First-principles data

r2SCAN+rVV10 run on methylated amorphous SiO₂ with 2.8 Si-CH₃/nm² and 1.4 OH/nm² (model of SiOCH), reaction BuPO3H2 → O2P(OH)Bu* + H* (by O-H scission, opening one of the surface's Si-O bonds; BuPO3H2 = butylphosphonic acid), 1.45 nm² supercell (remark: one patch of a glass that a learned potential made; the slab may have a lower form) finished: Bader charge of the reacting Si atom at the transition state = 3.22 e, Bader charge of the reacting H atom at the transition state = 0.65 e